{"compound": "MnCo2Al4", "space_group": "R-3m", "method": "PBEsol+DMFT", "remark": "not the ground state", "theoretical band gap [eV]": 0.00}